Calculated properties

[DFT-r2SCAN] AgNi4O5 [C2/m]: volume per atom = 9.7 Å^3/atom